Simulation summary

Formula & Symmetry & System & Method & Result \\
\hline
Ru & P63/mmc & randomly placed Rh atoms on Ru sites, 6.2 per 100 lattice sites & PBEsol & typical Rh–Rh nearest-neighbor distance 3.57 Å; typical nearest-neighbor distance from Rh to Ru 2.63 Å; typical Ru–Ru nearest-neighbor distance 2.61 Å \\
Ta & Im-3m, no. 229 & randomly distributed substitutional Rh on Ta sites, 3.0 for every 100 atomic sites of the perfect crystal & PBEsol & typical Rh–Rh nearest-neighbor distance 4.71 Å; typical nearest-neighbor distance from Rh to Ta 2.78 Å; typical Ta–Ta nearest-neighbor distance 2.81 Å \\